Computed values

Zr9O2N4 (No. 12) by r²SCAN => modulus of rigidity (G) 92 GPa, tensile modulus 238 GPa
Y3Au (No. 62) by GGA-PBEsol => modulus of rigidity (G) 24 GPa, tensile modulus 62 GPa
BaMg2O3 (No. 71) by r²SCAN => modulus of rigidity (G) 68 GPa, tensile modulus 171 GPa
Cd3In2Se6 (No. 146) by r²SCAN => modulus of rigidity (G) 14 GPa, tensile modulus 37 GPa